Relaxed structures from a DFT study of these cases:
- C on O's site with added F near the interface of amorphous HfO2 on amorphous InGaZnO4
- C on O's site near the interface of amorphous HfO2 on amorphous InGaZnO4

They can include metastable forms and reference structures, such as a clean host or a free molecule. Learned potentials proposed many of the starting structures, and made any amorphous part.

A periodic cell (CGa20Hf40In20O159Zn20, charge -1, net moment 1 μB), relaxed in r2SCAN:
260
Lattice="11 0 0 0 11 0 0 0 26.3517" pbc="T T T"
O 7.837 1.043 0.055
O 6.029 8.38 0.109
In 1.718 9.295 0.224
O 5.154 0.072 0.442
O 4.353 5.695 0.432
Ga 0.845 4.328 0.715
O 3.428 8.253 0.664
In 9.499 2.164 0.898
O 10.334 5.566 0.853
Zn 5.233 2.008 1.014
O 0.219 7.931 1.105
O 7.591 9.779 1.531
Zn 6.966 7.513 1.619
O 7.156 5.429 1.723
In 4.831 9.564 1.823
O 0.741 10.277 1.821
In 1.86 1.036 1.904
In 9.68 9.579 1.85
O 0.725 2.835 1.97
O 1.823 5.356 1.976
Zn 7.276 0.602 2.099
O 3.638 2.15 2.177
Ga 8.98 5.509 2.229
In 3.64 6.581 2.229
O 8.791 7.463 2.266
O 6.622 2.422 2.357
Ga 0.658 6.769 2.478
O 9.282 0.802 2.595
O 9.206 3.652 2.639
O 5.348 7.752 2.795
O 3.188 10.446 2.819
Zn 2.947 3.759 2.918
Zn 6.202 4.201 2.978
O 1.993 7.822 3.12
O 5.825 10.864 3.384
O 4.489 4.876 3.465
O 10.443 5.93 3.616
Ga 1.601 9.608 3.567
Zn 4.219 0.942 3.709
In 0.098 3.849 3.783
Zn 8.154 2.483 3.906
O 10.349 9.29 3.903
O 1.212 0.63 4.063
O 7.661 6.02 4.541
In 9.126 7.618 4.51
In 10.184 0.376 4.586
O 1.981 4.018 4.586
In 5.785 7.233 4.785
Ga 6.831 10.415 4.835
O 3.668 6.823 4.948
O 7.31 8.693 4.936
O 6.737 3.341 5.012
O 8.153 0.741 5.173
O 10.149 2.65 5.165
O 3.733 1.773 5.366
O 2.059 9.432 5.413
In 3.648 4.817 5.571
Ga 7.258 4.855 5.918
In 2.021 0.64 6.062
Zn 5.41 2.195 6.088
Ga 3.015 8.031 6.128
O 5.969 0.133 6.307
O 5.645 5.66 6.359
O 9.95 7.527 6.443
O 10.978 10.758 6.474
O 4.794 8.499 6.664
Zn 0.401 8.814 6.768
Ga 10.623 3.074 6.913
Ga 7.741 1.009 7.072
O 0.098 4.79 7.349
O 8.336 4.943 7.416
O 1.852 7.448 7.409
O 1.007 1.962 7.527
Ga 4.907 10.161 7.467
O 3.276 4.469 7.597
Ga 9.792 6.115 7.563
O 3.151 10.705 7.637
O 6.479 2.286 7.696
O 9.19 2.201 7.759
Zn 5.647 7.06 7.75
O 8.475 10.561 7.927
Zn 1.747 5.626 8.092
In 10.38 0.393 8.42
O 7.246 7.433 8.74
O 0.599 9.511 8.812
Zn 2.099 2.401 9.016
In 7.811 3.503 8.958
O 5.723 10.464 9.056
O 4.522 6.512 9.225
Ga 2.373 10.035 9.198
Ga 4.242 4.581 9.257
O 10.354 6.637 9.301
Zn 5.486 1.418 9.449
In 7.626 9.35 9.418
O 3.949 2.712 9.587
O 6.098 4.56 9.986
O 3.635 8.971 10.005
O 2.054 0.577 10.079
O 2.433 5.439 10.107
Ga 10.989 8.273 10.061
O 7.099 2.089 10.334
O 9.924 0.908 10.373
In 6.369 6.636 10.541
Ga 3.204 7.179 10.518
O 9.15 3.974 10.562
O 9.433 8.941 10.73
O 1.223 2.865 10.768
Ga 9.691 5.707 10.776
O 1.477 7.981 11.139
Ga 4.904 9.849 11.148
O 6.445 8.742 11.205
In 8.086 0.49 11.322
Zn 0.537 0.988 11.323
O 5.042 0.677 11.361
In 3.27 1.731 11.556
Ga 1.681 4.424 11.584
O 8.228 6.413 11.638
Zn 6.581 3.256 11.755
O 0.095 5.429 11.921
O 4.549 6.712 11.882
O 3.455 3.848 12.14
In 9.697 3.167 12.448
In 8.685 8.415 12.637
O 1.272 10.433 12.665
O 4.21 9.35 12.825
O 7.884 2.07 12.917
Ga 4.386 5.196 12.877
Ga 1.331 8.414 13.009
O 6.129 4.489 13.144
C 2.215 0.342 13.156
O 10.822 1.601 13.19
O 8.534 10.493 13.198
O 10.611 7.759 13.431
Zn 5.549 8.157 13.401
O 1.214 3.935 13.53
O 2.118 6.712 13.526
Zn 7.717 5.758 13.593
O 9.406 4.649 13.915
O 7.264 7.604 13.863
Zn 10.372 10.823 13.981
Hf 0.295 5.75 14.058
Zn 3.421 10.26 14.343
Hf 1.548 2.118 14.382
Hf 7.644 0.967 14.732
O 4.224 5.451 14.721
O 1.915 8.83 14.87
O 5.843 2.25 15.12
O 4.739 8.131 15.277
Hf 5.663 4.22 15.383
Hf 3.024 7.073 15.368
O 0.776 0.262 15.573
O 7.309 5.236 15.597
O 9.159 10.981 15.602
O 8.668 2.44 15.739
O 3.066 2.551 15.713
O 0.365 2.791 15.84
O 10.239 6.061 15.823
O 6.322 10.831 15.764
O 1.673 5.532 15.869
Hf 9.121 4.395 16.136
O 3.809 10.556 16.203
Hf 4.671 1.289 16.538
Hf 10.231 1.276 16.719
Hf 5.698 9.124 16.746
Hf 1.147 9.624 16.779
O 7.385 8.099 16.985
O 2.285 7.78 17.192
O 10.688 8.207 17.18
Hf 1.822 3.378 17.343
O 5.385 4.291 17.329
Hf 0.547 6.356 17.432
O 10.81 4.275 17.575
O 8.253 4.707 17.916
O 4.944 7.41 17.876
O 10.451 10.582 17.915
O 5.883 1.482 18.088
Hf 6.649 6.17 18.142
O 3.468 2.313 18.225
Hf 8.938 8.777 18.163
O 2.228 10.23 18.298
O 1.015 1.879 18.357
O 9.289 1.986 18.37
O 2.046 5.118 18.542
O 5.097 9.889 18.622
O 7.915 10.427 18.665
Hf 3.48 8.494 19.025
Hf 5.194 3.247 19.171
O 8.035 7.201 19.213
Hf 9.758 3.828 19.287
O 10.536 6.072 19.293
Hf 2.508 0.835 19.622
Hf 9.558 0.445 19.693
O 5.747 5.343 19.69
O 1.604 7.767 19.721
Hf 6.248 0.227 19.812
O 9.909 8.841 20.01
O 6.798 2.554 20.202
O 4.502 1.276 20.355
Hf 1.338 5.751 20.37
O 8.554 4.81 20.507
O 0.441 0.19 20.573
O 2.92 9.952 20.606
O 0.396 3.993 20.655
O 4.202 7.611 20.677
O 9.607 2.253 20.813
O 4.106 3.836 20.782
Hf 9.21 6.712 20.897
O 8.035 0.202 21.014
Hf 0.721 9.13 21.051
O 2.214 1.991 21.315
O 5.936 9.899 21.485
Hf 4.626 5.722 21.595
Hf 7.542 3.547 21.776
O 0.109 6.979 21.754
Hf 0.334 2.236 21.872
O 7.87 7.811 21.888
O 2.5 5.915 21.981
Hf 4.079 2.329 22.304
O 6.462 5.194 22.275
Hf 4.116 9.214 22.261
Hf 7.848 9.764 22.439
O 2.021 8.675 22.594
O 10.046 9.545 22.56
O 3.976 0.22 22.826
O 8.893 5.565 22.849
O 6.111 2.428 22.873
O 5.042 7.371 23.095
O 4.103 4.283 23.204
O 8.662 2.867 23.331
O 0.572 0.802 23.433
O 0.366 3.396 23.504
Hf 1.483 6.944 23.454
Hf 7.208 6.692 23.564
O 8.481 0.066 24.039
O 7.209 8.729 24.138
O 3.216 2.112 24.27
Hf 9.634 4.417 24.39
Hf 10.369 10.402 24.384
O 6.086 0.288 24.541
O 3.916 9.258 24.501
Hf 7.234 2.003 24.612
O 0.048 6.013 24.595
O 2.913 6.33 24.699
Hf 4.086 0.237 24.858
O 5.853 5.81 24.884
O 0.576 8.611 24.88
Hf 1.162 2.048 24.99
Hf 3.963 4.338 25.172
O 8.458 6.321 25.247
Hf 4.55 7.407 25.323
O 5.522 3.031 25.715
O 8.185 3.606 25.669
Hf 7.231 10.017 25.798
O 10.757 0.79 25.904
O 10.712 3.318 25.913
Hf 10.119 7.262 25.883
O 9.271 9.234 25.918
O 2.22 3.68 25.989
O 2.345 0.381 26.089
Zn 6.797 4.839 26.285

A periodic cell (CGa20Hf40In20O159Zn20, charge -1, net moment 1 μB), relaxed in r2SCAN:
260
Lattice="11 0 0 0 11 0 0 0 26.3517" pbc="T T T"
O 7.86 1.045 0.044
O 6.059 8.38 0.083
In 1.726 9.304 0.238
O 5.174 0.075 0.44
O 4.373 5.709 0.431
Ga 0.853 4.349 0.711
O 3.45 8.271 0.666
In 9.51 2.172 0.908
O 10.337 5.578 0.874
Zn 5.251 2.014 1.003
O 0.228 7.948 1.106
O 7.6 9.788 1.523
Zn 7.001 7.529 1.597
O 7.181 5.44 1.717
In 4.851 9.586 1.83
O 0.751 10.295 1.826
In 1.872 1.052 1.917
O 1.846 5.398 1.939
In 9.693 9.595 1.859
O 0.752 2.863 1.978
Zn 7.288 0.603 2.103
O 3.659 2.163 2.167
In 3.653 6.62 2.222
O 6.649 2.431 2.334
Ga 8.992 5.527 2.273
O 8.816 7.487 2.272
Ga 0.671 6.785 2.478
O 9.296 0.803 2.592
O 9.219 3.659 2.67
O 5.387 7.771 2.764
O 3.203 10.467 2.81
Zn 2.945 3.785 2.854
Zn 6.214 4.21 2.959
O 1.995 7.851 3.123
O 4.499 4.906 3.417
O 5.838 10.881 3.399
O 10.47 5.946 3.627
Ga 1.618 9.639 3.581
Zn 4.226 0.96 3.715
In 0.108 3.855 3.808
Zn 8.134 2.491 3.903
O 10.374 9.315 3.915
O 1.225 0.648 4.069
O 2.01 4.065 4.531
O 7.726 6.035 4.505
In 9.166 7.647 4.528
In 10.195 0.401 4.601
In 5.841 7.273 4.749
O 3.724 6.915 4.899
O 7.341 8.728 4.94
Ga 6.825 10.444 4.869
O 6.713 3.39 4.974
O 8.149 0.78 5.16
O 10.213 2.629 5.197
O 3.738 1.783 5.366
O 2.127 9.5 5.416
In 3.686 4.894 5.469
Ga 7.286 4.88 5.89
In 2.03 0.669 6.087
Zn 5.382 2.235 6.127
Ga 3.053 8.076 6.122
O 5.964 0.158 6.341
O 5.707 5.751 6.312
O 9.958 7.554 6.471
O 10.99 10.758 6.485
O 4.798 8.567 6.698
Zn 0.425 8.841 6.781
Ga 10.685 3.062 6.952
Ga 7.753 1.05 7.063
O 0.11 4.812 7.264
O 8.339 4.954 7.402
O 1.843 7.5 7.363
O 3.327 4.645 7.452
Ga 4.886 10.217 7.517
O 1.048 1.939 7.593
O 6.527 2.345 7.648
Ga 9.792 6.113 7.557
Zn 5.736 7.139 7.714
O 3.142 10.807 7.729
O 9.215 2.224 7.762
O 8.472 10.569 7.868
Zn 1.741 5.651 7.997
In 10.355 0.406 8.423
O 7.32 7.463 8.731
O 0.63 9.584 8.891
In 7.814 3.519 8.95
Zn 2.221 2.354 9.105
Ga 4.274 4.653 9.119
O 5.696 10.499 9.12
O 4.601 6.589 9.184
O 4.035 2.824 9.317
O 10.379 6.574 9.297
Ga 2.371 10.171 9.307
In 7.689 9.374 9.431
Zn 5.393 1.491 9.507
O 6.116 4.604 9.945
O 2.499 5.463 9.935
Ga 0.018 8.226 10.018
O 3.599 9.024 10.046
O 2.167 0.657 10.349
O 7.047 2.145 10.33
O 9.868 0.957 10.353
Ga 3.254 7.189 10.432
O 0.999 3.076 10.461
In 6.413 6.629 10.518
O 9.096 3.993 10.585
O 9.455 8.821 10.72
Ga 9.741 5.687 10.819
Ga 4.985 9.89 11.038
O 1.483 7.761 11.052
Zn 0.493 1.374 11.208
O 6.439 8.681 11.204
In 7.998 0.484 11.251
O 5.022 0.723 11.377
Ga 1.717 4.455 11.359
Zn 6.416 3.313 11.691
O 8.249 6.373 11.68
O 4.53 6.736 11.879
O 0.148 5.327 11.959
O 3.345 3.917 12.091
O 0.331 10.379 12.224
In 3.279 1.323 12.259
In 9.498 3.149 12.46
C 1.443 10.024 12.539
In 8.686 8.364 12.628
O 4.331 9.489 12.794
O 7.736 2.021 12.927
Ga 4.246 5.237 12.903
Ga 1.343 8.078 12.968
O 6.038 4.492 13.147
O 10.756 1.655 13.162
O 8.344 10.447 13.161
Zn 5.57 8.137 13.264
O 10.592 7.569 13.424
Zn 7.682 5.739 13.637
O 2.19 6.533 13.563
O 1.148 3.869 13.75
O 7.241 7.59 13.888
Zn 10.068 10.899 13.928
O 9.37 4.596 13.958
Hf 0.267 5.655 14.125
Zn 3.58 9.936 14.416
Hf 1.363 2.123 14.484
Hf 7.345 0.931 14.689
O 4.268 5.477 14.782
O 1.889 8.678 14.904
O 5.612 2.21 15.108
O 4.67 8.269 15.279
O 0.486 0.164 15.364
Hf 5.671 4.194 15.38
Hf 3.039 7.024 15.456
O 7.332 5.181 15.643
O 8.766 10.862 15.617
O 8.422 2.377 15.682
O 5.924 10.781 15.714
O 2.856 2.582 15.825
O 1.654 5.55 15.938
O 10.201 5.984 15.888
O 0.122 2.684 15.986
O 3.166 10.792 16.034
Hf 9.142 4.275 16.178
Hf 4.459 1.245 16.541
Hf 9.931 1.111 16.622
Hf 1.245 9.686 16.703
Hf 5.843 8.982 16.782
O 7.5 7.968 16.947
O 10.752 8.223 17.152
O 5.38 4.248 17.331
O 2.351 7.798 17.26
Hf 1.736 3.351 17.472
Hf 0.54 6.371 17.472
O 10.828 4.302 17.647
O 5.028 7.348 17.828
O 10.476 10.589 17.847
O 5.811 1.438 18.034
O 8.269 4.598 17.951
Hf 6.72 6.068 18.147
Hf 9.001 8.717 18.164
O 9.264 1.934 18.334
O 3.43 2.265 18.255
O 2.214 10.252 18.335
O 5.072 9.871 18.502
O 2.062 5.11 18.597
O 7.906 10.354 18.569
O 0.988 2 18.689
Hf 3.487 8.487 19.025
Hf 5.186 3.193 19.152
O 8.081 7.152 19.224
Hf 9.8 3.734 19.314
O 10.546 6.109 19.331
Hf 9.64 0.373 19.679
Hf 2.509 0.826 19.684
O 5.799 5.274 19.694
O 1.618 7.761 19.745
Hf 6.273 0.222 19.751
O 9.938 8.962 19.984
O 6.805 2.478 20.164
O 4.517 1.246 20.359
Hf 1.346 5.754 20.405
O 8.593 4.734 20.53
O 0.496 0.154 20.62
O 4.235 7.565 20.643
O 2.967 9.909 20.612
O 0.367 4.026 20.744
O 9.662 2.167 20.785
O 4.134 3.808 20.788
O 8.062 0.156 20.93
Hf 9.221 6.636 20.938
Hf 0.751 9.109 21.074
O 2.239 1.987 21.383
O 5.953 9.892 21.433
Hf 4.643 5.698 21.594
Hf 7.5 3.508 21.749
O 0.116 7.003 21.775
Hf 0.354 2.225 21.89
O 7.888 7.805 21.863
O 2.519 5.916 22.004
Hf 4.093 2.314 22.322
O 6.489 5.183 22.273
Hf 4.154 9.204 22.258
Hf 7.878 9.756 22.403
O 2.057 8.669 22.613
O 10.054 9.54 22.567
O 4.003 0.202 22.83
O 6.122 2.4 22.867
O 8.926 5.61 22.86
O 5.069 7.363 23.082
O 4.127 4.274 23.212
O 8.666 2.886 23.285
O 0.587 0.798 23.451
O 0.371 3.385 23.527
Hf 1.5 6.95 23.48
Hf 7.22 6.705 23.563
O 8.494 0.086 24.009
O 7.231 8.744 24.108
O 3.234 2.099 24.281
Hf 9.657 4.409 24.374
Hf 10.373 10.404 24.388
O 6.099 0.293 24.544
O 3.944 9.248 24.501
Hf 7.26 1.997 24.605
O 0.061 6.007 24.614
O 2.932 6.329 24.706
Hf 4.1 0.226 24.865
O 5.869 5.809 24.878
O 0.588 8.609 24.885
Hf 1.179 2.044 25.01
Hf 3.989 4.34 25.183
O 8.456 6.331 25.256
Hf 4.569 7.405 25.33
O 8.209 3.604 25.643
O 5.548 3.034 25.707
Hf 7.245 10.021 25.787
O 10.765 0.793 25.912
O 10.722 3.326 25.926
Hf 10.124 7.262 25.894
O 9.278 9.24 25.91
O 2.237 3.684 25.993
O 2.359 0.379 26.094
Zn 6.85 4.863 26.271

A periodic cell (CGa20Hf40In20O159Zn20, charge +2), relaxed in r2SCAN:
260
Lattice="11 0 0 0 11 0 0 0 26.3517" pbc="T T T"
O 7.869 1.025 0.066
O 6.061 8.371 0.113
In 1.744 9.286 0.234
O 5.2 0.057 0.446
O 4.404 5.678 0.434
Ga 0.886 4.329 0.71
O 3.458 8.242 0.668
O 10.37 5.56 0.846
In 9.533 2.148 0.885
Zn 5.266 1.992 0.99
O 0.234 7.925 1.132
O 7.641 9.752 1.536
Zn 7.004 7.507 1.611
O 7.204 5.424 1.695
In 4.869 9.552 1.824
O 0.778 10.271 1.848
In 1.909 1.038 1.881
In 9.717 9.538 1.866
O 0.79 2.848 1.982
O 1.857 5.368 1.982
Zn 7.302 0.577 2.085
O 3.68 2.163 2.169
Ga 9.028 5.501 2.216
In 3.674 6.576 2.199
O 8.801 7.436 2.335
O 6.627 2.396 2.394
Ga 0.699 6.78 2.514
O 9.292 0.828 2.616
O 9.239 3.651 2.638
O 5.379 7.731 2.796
O 3.243 10.471 2.805
Zn 2.955 3.767 2.891
Zn 6.2 4.198 2.86
O 2.045 7.819 3.171
O 5.871 10.846 3.4
O 4.535 4.854 3.468
Ga 1.676 9.631 3.55
O 10.482 5.923 3.639
Zn 4.289 0.979 3.685
In 0.123 3.841 3.777
Zn 8.163 2.47 3.863
O 10.354 9.278 3.93
O 1.256 0.649 4.054
In 9.145 7.598 4.547
In 10.226 0.38 4.553
O 2.01 4.008 4.596
O 7.67 5.988 4.641
In 5.839 7.149 4.755
Ga 6.859 10.378 4.849
O 3.762 6.764 4.996
O 7.308 8.65 5.004
O 6.85 3.255 5.112
O 8.2 0.687 5.2
O 10.232 2.641 5.19
O 3.8 1.824 5.363
O 2.174 9.498 5.388
In 3.697 4.726 5.554
In 2.079 0.666 6.024
Ga 7.298 4.792 5.997
Zn 5.491 2.171 6.09
Ga 3.047 8.038 6.053
O 5.997 0.125 6.327
O 0.028 10.72 6.431
O 5.63 5.49 6.454
O 9.928 7.546 6.519
O 4.772 8.514 6.714
Zn 0.439 8.797 6.732
Ga 10.735 3.097 6.911
Ga 7.767 1.026 7.04
O 1.847 7.456 7.291
O 0.131 4.823 7.406
O 1.1 1.949 7.528
O 8.396 4.91 7.488
Ga 4.878 10.189 7.466
O 3.296 4.326 7.645
Ga 9.809 6.131 7.639
O 9.276 2.19 7.727
Zn 5.553 7.02 7.692
O 3.169 10.829 7.701
O 6.525 2.267 7.774
Zn 1.813 5.666 8.028
O 8.48 10.61 7.976
In 10.428 0.382 8.308
O 7.178 7.348 8.664
Zn 2.387 2.622 8.832
O 0.623 9.583 8.852
In 8.01 3.409 8.996
Ga 4.593 4.484 9.052
O 5.756 10.426 9.051
O 4.525 6.376 9.239
In 7.573 9.262 9.2
Ga 2.354 10.206 9.27
O 10.175 6.747 9.432
Zn 5.62 1.414 9.511
O 4.133 2.805 9.743
O 6.324 4.526 9.908
O 3.611 9.011 9.935
O 2.08 5.935 9.976
Ga 10.859 8.432 10.113
O 2.267 0.74 10.24
O 1.101 3.345 10.19
O 10.065 0.884 10.271
O 7.297 1.965 10.376
In 6.324 6.618 10.488
Ga 3.136 7.317 10.5
O 9.229 9.191 10.648
Zn 0.66 1.633 10.845
O 9.039 3.965 10.841
Ga 9.585 5.716 10.879
O 6.488 8.778 11.09
Ga 4.938 9.86 11.055
Ga 1.543 4.74 11.243
O 1.286 8.233 11.256
O 5.262 0.621 11.358
In 8.452 0.634 11.464
Zn 6.843 3.364 11.727
O 8.108 6.488 11.652
In 3.549 1.706 11.834
O 4.481 6.811 11.816
O 10.989 5.429 12.062
O 2.85 4.222 12.435
In 8.295 8.489 12.447
O 4.065 9.429 12.687
O 0.665 10.459 12.718
In 9.817 3.346 12.842
Ga 4.242 5.285 12.808
O 0.291 1.629 12.879
O 8.07 2.161 12.971
O 5.94 4.491 13.055
Ga 1.058 8.567 13.093
O 8.184 10.533 13.219
C 1.014 0.524 13.263
Zn 5.275 8.168 13.431
O 1.82 6.878 13.581
O 10.237 8.145 13.588
Zn 7.424 5.865 13.729
O 7.015 7.72 13.875
O 9.119 4.929 13.983
O 0.556 3.827 14.106
Hf 0.182 5.79 14.222
Zn 3.522 10.203 14.316
Hf 1.981 2.271 14.436
O 4.282 5.877 14.598
Hf 7.475 1.018 14.718
Zn 9.68 9.674 14.676
O 1.881 8.992 14.856
O 5.978 2.423 15.18
Hf 2.908 7.234 15.341
O 4.509 8.577 15.329
O 3.162 0.68 15.374
Hf 5.324 4.322 15.434
O 8.866 2.446 15.534
O 0.113 10.731 15.45
O 3.407 3.227 15.631
O 7.066 5.287 15.722
O 5.91 10.919 15.687
O 1.602 5.688 15.819
O 8.628 10.881 15.844
O 10.106 6.108 15.941
O 0.898 2.098 16.115
Hf 8.95 4.445 16.134
Hf 4.685 1.464 16.475
Hf 10.109 1.15 16.604
Hf 5.847 9.085 16.798
Hf 1.073 9.626 16.826
O 7.5 8.058 16.922
O 2.259 7.821 17.201
O 10.657 8.204 17.219
O 10.794 4.15 17.375
O 5.292 4.269 17.389
Hf 1.818 3.335 17.529
Hf 0.525 6.347 17.469
O 5.005 7.404 17.753
O 8.212 4.623 17.941
O 10.505 10.614 17.969
O 5.903 1.47 18.071
O 3.461 2.214 18.133
Hf 6.646 6.075 18.117
O 2.375 10.388 18.11
O 9.322 1.945 18.308
Hf 8.93 8.711 18.26
O 2.005 5.14 18.536
O 5.11 9.894 18.515
O 7.909 10.373 18.68
O 1.043 2.184 18.901
Hf 3.489 8.507 19.001
Hf 5.213 3.199 19.207
O 8.01 7.129 19.214
Hf 9.881 3.765 19.259
O 10.531 5.98 19.251
Hf 9.602 0.463 19.698
Hf 2.549 0.835 19.668
O 5.766 5.285 19.689
O 1.585 7.789 19.68
Hf 6.3 0.245 19.815
O 9.907 8.746 20.05
O 6.817 2.489 20.215
O 4.515 1.278 20.333
Hf 1.361 5.777 20.416
O 8.612 4.72 20.461
O 2.968 9.924 20.534
O 0.462 0.12 20.587
O 4.224 7.573 20.596
O 9.669 2.24 20.775
O 4.092 3.809 20.778
O 0.399 4.067 20.772
Hf 9.216 6.626 20.906
O 8.08 0.193 21.016
Hf 0.697 9.099 21.089
O 2.267 1.933 21.418
O 5.968 9.879 21.433
Hf 4.661 5.7 21.588
O 0.132 6.95 21.745
Hf 7.598 3.521 21.769
Hf 0.387 2.246 21.879
O 7.908 7.777 21.88
O 2.547 5.926 21.992
Hf 4.152 9.195 22.238
Hf 4.119 2.321 22.335
O 6.503 5.168 22.252
Hf 7.884 9.733 22.43
O 2.06 8.663 22.57
O 10.071 9.51 22.576
O 4.028 0.187 22.817
O 8.922 5.521 22.821
O 6.163 2.411 22.878
O 5.068 7.353 23.048
O 4.145 4.269 23.205
O 8.726 2.835 23.311
O 0.584 0.796 23.443
O 0.425 3.382 23.525
Hf 1.532 6.941 23.477
Hf 7.242 6.669 23.551
O 8.513 0.045 24.04
O 7.223 8.711 24.124
O 3.274 2.087 24.292
Hf 9.69 4.388 24.377
Hf 10.399 10.394 24.395
O 6.123 0.271 24.544
O 3.953 9.226 24.482
Hf 7.286 1.977 24.599
O 0.088 5.995 24.583
O 2.954 6.32 24.712
Hf 4.128 0.203 24.855
O 5.886 5.807 24.869
O 0.624 8.591 24.885
Hf 1.206 2.031 24.996
Hf 4.008 4.323 25.179
O 8.503 6.308 25.224
Hf 4.592 7.4 25.316
O 5.579 3.035 25.72
O 8.239 3.582 25.651
Hf 7.271 9.997 25.794
O 10.8 0.77 25.925
O 10.757 3.303 25.922
Hf 10.162 7.243 25.873
O 9.306 9.208 25.916
O 2.265 3.67 25.997
O 2.387 0.354 26.094
Zn 6.856 4.827 26.247
